Simulation summary

formula & space group & system & functional & remark & result & experimental value \\
\hline
tetragonal WIr$_4$Al$_3$ & P4/mmm & - & HSE12+SOC & - & mean density of states in a window of roughly ±0.2 eV centred on E$_F$ 0.114 states/eV per atom & - \\
In4BN4Sb & R3m & at 3 GPa & r2SCAN+SOC & doubtful & mean density of states in a window of roughly ±0.2 eV centred on E$_F$ 0.096 states/eV per atom & - \\
Ba2MnZn2As2O2 & I4/mmm & -1% biaxial strain in the (001) plane & r2SCAN & - & mean density of states in a window of roughly ±0.2 eV centred on E$_F$ 0.056 states/eV per atom; spin polarization around the Fermi energy 35.42 %; maximum atom-resolved spin moment 4.147 Bohr magnetons; strain energy per atom 2.059 meV per atom; half-trace of the in-plane stress tensor (compression negative) -1.734 GPa & - \\
ScPt2Pb & Fm-3m & - & r2SCAN+rVV10 & - & mean density of states in a window of roughly ±0.2 eV centred on E$_F$ 0.472 states/eV per atom; average v$_F$ 7.341 10⁵ m/s & - \\
tetragonal MgMo$_2$Au$_3$ & P4/mmm & - & optB88-vdW & - & mean density of states in a window of roughly ±0.2 eV centred on E$_F$ 0.644 states/eV per atom & - \\
Sc2MnAuC & P4/mmm & at 4 GPa & PBEsol & not the ground state & mean density of states in a window of roughly ±0.2 eV centred on E$_F$ 0.688 states/eV per atom & - \\
tetragonal Y$_2$InCu$_3$ & P4mm & - & HSE06 & - & mean density of states in a window of roughly ±0.2 eV centred on E$_F$ 0.504 states/eV per atom & - \\
hexagonal Ti$_2$AuC & P6$_3$/mmc & - & r2SCAN+SOC & - & mean density of states in a window of roughly ±0.2 eV centred on E$_F$ 0.739 states/eV per atom & - \\
trigonal ZrPtSe$_2$Te$_2$ & P3m1 & - & SCAN+rVV10 & - & mean density of states in a window of roughly ±0.2 eV centred on E$_F$ 0.182 states/eV per atom & - \\
Zr2Si3C4Ge & R3m & at 6 GPa & r2SCAN & - & mean density of states in a window of roughly ±0.2 eV centred on E$_F$ 0.294 states/eV per atom & - \\
tetragonal CaLa$_2$Cu & P4/mmm & - & WC & - & mean density of states in a window of roughly ±0.2 eV centred on E$_F$ 1.312 states/eV per atom & - \\
rhombohedral Pd$_5$In & R32 & - & r2SCAN+SOC & - & mean density of states in a window of roughly ±0.2 eV centred on E$_F$ 0.725 states/eV per atom & - \\
orthorhombic LuCu$_4$Ga & Cmmm & - & r2SCAN & - & mean density of states in a window of roughly ±0.2 eV centred on E$_F$ 0.427 states/eV per atom; orientationally averaged unscreened plasma frequency 6.635 eV; direction-averaged ρλ 8.982 10⁻¹⁶ Ω m² & - \\
monoclinic ZrMoS$_4$ & Pm & +1.5% biaxial strain in the (001) plane & LDA & - & mean density of states in a window of roughly ±0.2 eV centred on E$_F$ 0.675 states/eV per atom; strain energy per atom 5.749 meV per atom; half-trace of the in-plane stress tensor (compression negative) 3.205 GPa & - \\
alpha-iron disilicide & - & -1% uniaxial strain along [001] & LAK & - & mean density of states in a window of roughly ±0.2 eV centred on E$_F$ 0.371 states/eV per atom; average v$_F$ 2.620 10⁵ m/s; strain energy per atom 1.785 meV per atom; uniaxial stress (+ tensile, − compressive) -4.655 GPa & - \\
tetragonal Ag$_2$LaSi$_2$ & P4/mmm & - & HSE06 & - & mean density of states in a window of roughly ±0.2 eV centred on E$_F$ 0.340 states/eV per atom & - \\
tetragonal CoNi$_2$Zn$_3$ & P4/mmm & - & HSE06 & - & mean density of states in a window of roughly ±0.2 eV centred on E$_F$ 0.281 states/eV per atom; Voigt–Reuss–Hill shear modulus 72.15 GPa; isotropic Young's modulus in the Voigt–Reuss–Hill (VRH) scheme 188.0 GPa; stiffness matrix element C11 200.3 GPa; stiffness matrix element C12 147.2 GPa; stiffness matrix element C13 127.5 GPa & - \\
cubic ScCu$_4$Cd & F-43m & +2.4% biaxial strain in the (110) plane, other dimensions held & r2SCAN & - & mean density of states in a window of roughly ±0.2 eV centred on E$_F$ 0.474 states/eV per atom; strain energy per atom 14.06 meV per atom; half-trace of the in-plane stress tensor (compression negative) 6.157 GPa & - \\
trigonal PdNi$_2$InSb & P3m1 & at 7.5 GPa & r2SCAN & - & mean density of states in a window of roughly ±0.2 eV centred on E$_F$ 0.481 states/eV per atom & - \\
orthorhombic NbRuMo$_4$ & Cmm2 & - & HSE06 & - & mean density of states in a window of roughly ±0.2 eV centred on E$_F$ 0.489 states/eV per atom; spin polarization around the Fermi energy 4.57 %; maximum atom-resolved spin moment 1.324 Bohr magnetons & - \\
orthorhombic NbTiMo$_2$ & Imm2 & on the lattice of NbWMo2 & BEEF-vdW & - & mean density of states in a window of roughly ±0.2 eV centred on E$_F$ 0.951 states/eV per atom; average v$_F$ 3.975 10⁵ m/s & - \\
δ-titanium mononitride & - & +1.2% shear strain between [001] and [110] & AM05 & - & mean density of states in a window of roughly ±0.2 eV centred on E$_F$ 0.402 states/eV per atom; average v$_F$ 7.267 10⁵ m/s; orientationally averaged unscreened plasma frequency 7.883 eV; direction-averaged ρλ 5.948 10⁻¹⁶ Ω m²; strain energy per atom 0.731 meV per atom; τ$_{shear}$ 2.049 GPa & unstrained TiN (Fm-3m): plasma energy = 7 eV \\
orthorhombic ordered Hf$_{0.5}$Zr$_{0.5}$Ga & Amm2 & - & PBEsol & - & mean density of states in a window of roughly ±0.2 eV centred on E$_F$ 0.560 states/eV per atom; average v$_F$ 4.384 10⁵ m/s; Voigt–Reuss–Hill shear modulus 74.72 GPa; isotropic Young's modulus in the Voigt–Reuss–Hill (VRH) scheme 187.8 GPa; orientationally averaged unscreened plasma frequency 4.125 eV; direction-averaged ρλ 14.07 10⁻¹⁶ Ω m² & - \\
monoclinic TaPtGe & P2$_1$/m & - & PBEsol & - & mean density of states in a window of roughly ±0.2 eV centred on E$_F$ 0.367 states/eV per atom; Voigt–Reuss–Hill shear modulus 75.37 GPa; isotropic Young's modulus in the Voigt–Reuss–Hill (VRH) scheme 200.8 GPa; isotropic Poisson ratio (VRH) 0.332; longitudinal wave velocity of the polycrystalline aggregate 4.384 km/s; transverse acoustic velocity v$_T$ in polycrystalline form 2.199 km/s & - \\
tetragonal Ti$_4$RhAu$_3$ & I4/mmm & - & r2SCAN & - & mean density of states in a window of roughly ±0.2 eV centred on E$_F$ 1.093 states/eV per atom; Voigt–Reuss–Hill shear modulus 61.42 GPa; isotropic Young's modulus in the Voigt–Reuss–Hill (VRH) scheme 164.5 GPa; stiffness matrix element C11 220.9 GPa; stiffness matrix element C12 137.0 GPa; stiffness matrix element C13 138.6 GPa & - \\
trigonal TiTaN$_2$ & P-3m1 & - & r2SCAN & - & mean density of states in a window of roughly ±0.2 eV centred on E$_F$ 0.556 states/eV per atom; average v$_F$ 3.462 10⁵ m/s & - \\
tetragonal platinum & I4/mmm & - & WC & - & mean density of states in a window of roughly ±0.2 eV centred on E$_F$ 1.139 states/eV per atom; average v$_F$ 6.464 10⁵ m/s & - \\
orthorhombic dicobalt carbide & Pnnm & +2.4% uniaxial strain along [100], other dimensions held & r2SCAN+rVV10 & - & mean density of states in a window of roughly ±0.2 eV centred on E$_F$ 0.956 states/eV per atom; strain energy per atom 5.918 meV per atom; uniaxial stress (+ tensile, − compressive) 8.815 GPa & - \\
trigonal InGa$_3$PSb$_3$ & P3m1 & -1% uniaxial strain along [1-100] & r2SCAN+rVV10 & - & mean density of states in a window of roughly ±0.2 eV centred on E$_F$ 0.065 states/eV per atom; strain energy per atom 0.695 meV per atom; uniaxial stress (+ tensile, − compressive) -0.795 GPa & - \\
tetragonal MnAu$_4$ & I4/m & on the lattice of TiAu4 & HSE06 & - & mean density of states in a window of roughly ±0.2 eV centred on E$_F$ 0.237 states/eV per atom; spin polarization around the Fermi energy -3.67 %; maximum atom-resolved spin moment 4.511 Bohr magnetons & unstrained MnAu4 (I4/m): ordered moment = 4.15 μB (for Mn, ordered alloy) \\
orthorhombic Ba$_2$Cd$_6$BiSb & Amm2 & on the lattice of Ba2In6BiSb & r2SCAN+SOC & - & mean density of states in a window of roughly ±0.2 eV centred on E$_F$ 0.233 states/eV per atom & - \\
orthorhombic YCoSn$_2$ & Cmcm & - & WC & - & mean density of states in a window of roughly ±0.2 eV centred on E$_F$ 0.516 states/eV per atom & - \\